Simulation summary

compound; symmetry; theory; result
SrMnCr2O8; P-3m1; HSE06; "sizes of the largest moments within atomic spheres (Mn) 4.12 μB; sizes of the largest moments within atomic spheres (Cr) 0.14 μB"
ZnMn2(PO4)2·H2O; P21/c, No. 14; r²SCAN+U shifted to the HSE06 gap; "refractive index at 589 nm (nearly perpendicular to the bc plane) 1.67; refractive index at 589 nm (along b) 1.69; refractive index at 589 nm (at 5° from c) 1.70"
ScMoN2; R-3m; r2SCAN; "elastic constant (C11) 460 GPa; elastic constant (C12) 124 GPa; elastic constant (C13) 168 GPa; elastic constant (C33) 461 GPa; elastic constant (C44) 209 GPa; elastic constant (C14) 59.3 GPa"
Mg5ZrPd6; Immm; r2SCAN; "plasma frequency 4.69 eV; rms Fermi velocity 5.63 ×10⁵ m/s; resistivity times mean free path 13.7 ×10⁻¹⁶ Ω m²; lowest plasma frequency 4.27 eV; highest plasma frequency 5.29 eV; resistivity times mean free path along best axis 11.4 ×10⁻¹⁶ Ω m²"